| compound | space group | case | functional | mean nearest-neighbour distance [Å] | film thickness measured between the outermost atomic centers [Å] | minimum interatomic distance [Å] |
|---|---|---|---|---|---|---|
| (11-20)-oriented Ga$_4$NiCo$_2$Ir surface | R-3m | 4.1 Å thick | r²SCAN | 2.505 | 2.235 | 2.491 |